Compound	Symmetry	Theory	Result
tetragonal La₂HfPt₄Si₃ (lanthanum hafnium platinum silicide)	No. 115	r2SCAN	plasma energy ħω_p 3.20 eV; Fermi-surface rms average of v_F 3.70 ×10⁵ m/s; figure of merit ρ_0λ 20.6 ×10⁻¹⁶ Ω m²; lowest Drude plasma frequency 1.97 eV; maximum Drude plasma frequency 3.66 eV; ρλ product along the best axis 16.4 ×10⁻¹⁶ Ω m²
Nb7Zn6	R-3m	r2SCAN	plasma energy ħω_p 2.14 eV; Fermi-surface rms average of v_F 2.71 ×10⁵ m/s; figure of merit ρ_0λ 31.0 ×10⁻¹⁶ Ω m²; lowest Drude plasma frequency 1.72 eV; maximum Drude plasma frequency 2.33 eV; ρλ product along the best axis 27.1 ×10⁻¹⁶ Ω m²
HfFe	Pm-3m	r2SCAN	plasma energy ħω_p 3.62 eV; Fermi-surface rms average of v_F 4.81 ×10⁵ m/s; figure of merit ρ_0λ 19.5 ×10⁻¹⁶ Ω m²
tetragonal La₂Ni₃OsSi₄ (lanthanum nickel osmium silicide)	No. 115	r2SCAN	plasma energy ħω_p 3.57 eV; Fermi-surface rms average of v_F 4.65 ×10⁵ m/s; figure of merit ρ_0λ 18.5 ×10⁻¹⁶ Ω m²; lowest Drude plasma frequency 1.57 eV; maximum Drude plasma frequency 4.23 eV; ρλ product along the best axis 13.2 ×10⁻¹⁶ Ω m²
NiPd4Pt	P2/m	r2SCAN	plasma energy ħω_p 5.49 eV; Fermi-surface rms average of v_F 3.84 ×10⁵ m/s; figure of merit ρ_0λ 8.06 ×10⁻¹⁶ Ω m²; lowest Drude plasma frequency 4.93 eV; maximum Drude plasma frequency 6.10 eV; ρλ product along the best axis 6.63 ×10⁻¹⁶ Ω m²
rock-salt PaC	-	r2SCAN	plasma energy ħω_p 5.64 eV; Fermi-surface rms average of v_F 5.14 ×10⁵ m/s; figure of merit ρ_0λ 8.32 ×10⁻¹⁶ Ω m²
trigonal Sr₃InTi₂O₉ (strontium indium titanium oxide)	No. 164	r2SCAN	plasma energy ħω_p 1.52 eV; Fermi-surface rms average of v_F 1.98 ×10⁵ m/s; figure of merit ρ_0λ 45.0 ×10⁻¹⁶ Ω m²; lowest Drude plasma frequency 1.37 eV; maximum Drude plasma frequency 1.59 eV; ρλ product along the best axis 41.6 ×10⁻¹⁶ Ω m²
rhombohedral Y₂Fe₁₇N₃	-	r2SCAN	plasma energy ħω_p 1.97 eV; Fermi-surface rms average of v_F 2.08 ×10⁵ m/s; figure of merit ρ_0λ 30.2 ×10⁻¹⁶ Ω m²; lowest Drude plasma frequency 1.87 eV; maximum Drude plasma frequency 2.16 eV; ρλ product along the best axis 27.7 ×10⁻¹⁶ Ω m²
tetragonal intermetallic Y₂NiAl₇	No. 109	r2SCAN	plasma energy ħω_p 3.24 eV; Fermi-surface rms average of v_F 5.67 ×10⁵ m/s; figure of merit ρ_0λ 29.9 ×10⁻¹⁶ Ω m²; lowest Drude plasma frequency 2.70 eV; maximum Drude plasma frequency 3.47 eV; ρλ product along the best axis 27.6 ×10⁻¹⁶ Ω m²
La2Rh3ZnGe4	P-4m2	r2SCAN	plasma energy ħω_p 3.93 eV; Fermi-surface rms average of v_F 4.53 ×10⁵ m/s; figure of merit ρ_0λ 15.4 ×10⁻¹⁶ Ω m²; lowest Drude plasma frequency 2.26 eV; maximum Drude plasma frequency 4.55 eV; ρλ product along the best axis 12.1 ×10⁻¹⁶ Ω m²
rhombohedral intermetallic Sr₆NiAu₂	No. 148	r2SCAN	plasma energy ħω_p 2.16 eV; Fermi-surface rms average of v_F 3.52 ×10⁵ m/s; figure of merit ρ_0λ 39.0 ×10⁻¹⁶ Ω m²; lowest Drude plasma frequency 2.10 eV; maximum Drude plasma frequency 2.27 eV; ρλ product along the best axis 35.9 ×10⁻¹⁶ Ω m²
tetragonal intermetallic Y₃Rh₅Ga₂	No. 127	r2SCAN	plasma energy ħω_p 4.03 eV; Fermi-surface rms average of v_F 4.81 ×10⁵ m/s; figure of merit ρ_0λ 15.7 ×10⁻¹⁶ Ω m²; lowest Drude plasma frequency 3.23 eV; maximum Drude plasma frequency 5.29 eV; ρλ product along the best axis 8.91 ×10⁻¹⁶ Ω m²
trigonal intermetallic CaY₂	No. 164	r2SCAN	plasma energy ħω_p 1.72 eV; Fermi-surface rms average of v_F 2.66 ×10⁵ m/s; figure of merit ρ_0λ 45.3 ×10⁻¹⁶ Ω m²; lowest Drude plasma frequency 0.60 eV; maximum Drude plasma frequency 2.07 eV; ρλ product along the best axis 31.6 ×10⁻¹⁶ Ω m²
V4Fe3Ru	P4/mmm	r2SCAN	plasma energy ħω_p 4.09 eV; Fermi-surface rms average of v_F 3.03 ×10⁵ m/s; figure of merit ρ_0λ 9.46 ×10⁻¹⁶ Ω m²; lowest Drude plasma frequency 4.02 eV; maximum Drude plasma frequency 4.23 eV; ρλ product along the best axis 8.86 ×10⁻¹⁶ Ω m²
Sc4TiIn3	I4/mmm	r2SCAN	plasma energy ħω_p 1.90 eV; Fermi-surface rms average of v_F 2.41 ×10⁵ m/s; figure of merit ρ_0λ 36.4 ×10⁻¹⁶ Ω m²; lowest Drude plasma frequency 1.21 eV; maximum Drude plasma frequency 2.17 eV; ρλ product along the best axis 29.3 ×10⁻¹⁶ Ω m²
monoclinic Sr₃Pd₄Si₂ (strontium palladium silicide)	No. 12	r2SCAN	plasma energy ħω_p 3.80 eV; Fermi-surface rms average of v_F 5.14 ×10⁵ m/s; figure of merit ρ_0λ 20.6 ×10⁻¹⁶ Ω m²; lowest Drude plasma frequency 1.27 eV; maximum Drude plasma frequency 5.63 eV; ρλ product along the best axis 10.6 ×10⁻¹⁶ Ω m²
orthorhombic Y₂AuS (yttrium gold sulfide)	No. 63	r2SCAN	plasma energy ħω_p 3.54 eV; Fermi-surface rms average of v_F 4.81 ×10⁵ m/s; figure of merit ρ_0λ 20.3 ×10⁻¹⁶ Ω m²; lowest Drude plasma frequency 1.91 eV; maximum Drude plasma frequency 4.22 eV; ρλ product along the best axis 14.4 ×10⁻¹⁶ Ω m²
CeMn2B6	Immm	r2SCAN	plasma energy ħω_p 2.23 eV; Fermi-surface rms average of v_F 2.23 ×10⁵ m/s; figure of merit ρ_0λ 23.5 ×10⁻¹⁶ Ω m²; lowest Drude plasma frequency 1.96 eV; maximum Drude plasma frequency 2.50 eV; ρλ product along the best axis 17.9 ×10⁻¹⁶ Ω m²
tetragonal LaYSb (lanthanum yttrium antimonide)	No. 139	r²SCAN+rVV10	plasma energy ħω_p 2.67 eV; Fermi-surface rms average of v_F 3.58 ×10⁵ m/s; figure of merit ρ_0λ 26.2 ×10⁻¹⁶ Ω m²; lowest Drude plasma frequency 1.77 eV; maximum Drude plasma frequency 3.02 eV; ρλ product along the best axis 20.4 ×10⁻¹⁶ Ω m²
TaV2Ga2	C2/m	r2SCAN	plasma energy ħω_p 3.38 eV; Fermi-surface rms average of v_F 3.61 ×10⁵ m/s; figure of merit ρ_0λ 16.6 ×10⁻¹⁶ Ω m²; lowest Drude plasma frequency 2.69 eV; maximum Drude plasma frequency 3.72 eV; ρλ product along the best axis 14.2 ×10⁻¹⁶ Ω m²
tetragonal intermetallic CrMn₂Ni	No. 123	r2SCAN	plasma energy ħω_p 4.41 eV; Fermi-surface rms average of v_F 4.54 ×10⁵ m/s; figure of merit ρ_0λ 12.4 ×10⁻¹⁶ Ω m²; lowest Drude plasma frequency 4.00 eV; maximum Drude plasma frequency 4.60 eV; ρλ product along the best axis 10.9 ×10⁻¹⁶ Ω m²
triclinic intermetallic Ta₃Nb₈Pt₂	No. 2	r2SCAN	plasma energy ħω_p 3.20 eV; Fermi-surface rms average of v_F 2.96 ×10⁵ m/s; figure of merit ρ_0λ 15.6 ×10⁻¹⁶ Ω m²; lowest Drude plasma frequency 3.00 eV; maximum Drude plasma frequency 3.42 eV; ρλ product along the best axis 14.3 ×10⁻¹⁶ Ω m²
orthorhombic intermetallic YPd₂In₃	No. 71	r2SCAN	plasma energy ħω_p 4.41 eV; Fermi-surface rms average of v_F 5.86 ×10⁵ m/s; figure of merit ρ_0λ 16.1 ×10⁻¹⁶ Ω m²; lowest Drude plasma frequency 3.40 eV; maximum Drude plasma frequency 5.70 eV; ρλ product along the best axis 9.80 ×10⁻¹⁶ Ω m²
tetragonal intermetallic BaPdPtGa₂	No. 119	r2SCAN	plasma energy ħω_p 5.02 eV; Fermi-surface rms average of v_F 6.94 ×10⁵ m/s; figure of merit ρ_0λ 14.4 ×10⁻¹⁶ Ω m²; lowest Drude plasma frequency 4.38 eV; maximum Drude plasma frequency 5.32 eV; ρλ product along the best axis 12.9 ×10⁻¹⁶ Ω m²
La3Zn4Al2	C2/m	r2SCAN	plasma energy ħω_p 2.43 eV; Fermi-surface rms average of v_F 3.09 ×10⁵ m/s; figure of merit ρ_0λ 28.5 ×10⁻¹⁶ Ω m²; lowest Drude plasma frequency 2.23 eV; maximum Drude plasma frequency 2.70 eV; ρλ product along the best axis 24.8 ×10⁻¹⁶ Ω m²
monoclinic La₃Ir₂O (lanthanum iridium oxide)	No. 15	r2SCAN	plasma energy ħω_p 1.92 eV; Fermi-surface rms average of v_F 2.77 ×10⁵ m/s; figure of merit ρ_0λ 40.6 ×10⁻¹⁶ Ω m²; lowest Drude plasma frequency 1.70 eV; maximum Drude plasma frequency 2.08 eV; ρλ product along the best axis 35.4 ×10⁻¹⁶ Ω m²
orthorhombic intermetallic CaLaCu₂	No. 38	r2SCAN	plasma energy ħω_p 3.60 eV; Fermi-surface rms average of v_F 3.94 ×10⁵ m/s; figure of merit ρ_0λ 15.8 ×10⁻¹⁶ Ω m²; lowest Drude plasma frequency 2.50 eV; maximum Drude plasma frequency 4.32 eV; ρλ product along the best axis 10.9 ×10⁻¹⁶ Ω m²
monoclinic intermetallic Sr₃Ag₃In	No. 12	r2SCAN	plasma energy ħω_p 2.91 eV; Fermi-surface rms average of v_F 4.02 ×10⁵ m/s; figure of merit ρ_0λ 25.6 ×10⁻¹⁶ Ω m²; lowest Drude plasma frequency 2.01 eV; maximum Drude plasma frequency 3.58 eV; ρλ product along the best axis 17.4 ×10⁻¹⁶ Ω m²
YZrCo6B4	Pmmm	r2SCAN	plasma energy ħω_p 2.94 eV; Fermi-surface rms average of v_F 4.18 ×10⁵ m/s; figure of merit ρ_0λ 24.9 ×10⁻¹⁶ Ω m²; lowest Drude plasma frequency 2.04 eV; maximum Drude plasma frequency 4.17 eV; ρλ product along the best axis 13.1 ×10⁻¹⁶ Ω m²
orthorhombic YScS (yttrium scandium sulfide)	No. 59	r2SCAN	plasma energy ħω_p 2.76 eV; Fermi-surface rms average of v_F 3.34 ×10⁵ m/s; figure of merit ρ_0λ 22.9 ×10⁻¹⁶ Ω m²; lowest Drude plasma frequency 1.93 eV; maximum Drude plasma frequency 3.31 eV; ρλ product along the best axis 16.7 ×10⁻¹⁶ Ω m²
orthorhombic B3 C2 Nb4	No. 63	r2SCAN	plasma energy ħω_p 3.52 eV; Fermi-surface rms average of v_F 5.32 ×10⁵ m/s; figure of merit ρ_0λ 22.5 ×10⁻¹⁶ Ω m²; lowest Drude plasma frequency 1.96 eV; maximum Drude plasma frequency 4.23 eV; ρλ product along the best axis 15.9 ×10⁻¹⁶ Ω m²
rhombohedral intermetallic Ta₇Mo	No. 166	r2SCAN	plasma energy ħω_p 5.86 eV; Fermi-surface rms average of v_F 4.67 ×10⁵ m/s; figure of merit ρ_0λ 7.30 ×10⁻¹⁶ Ω m²; lowest Drude plasma frequency 5.68 eV; maximum Drude plasma frequency 6.19 eV; ρλ product along the best axis 6.95 ×10⁻¹⁶ Ω m²